Computed values

Crystal, Space group, Method, Volume [Å³/atom]
In3AlP2As2, "Pmm2, orthorhombic", DFT (PBE), 26.4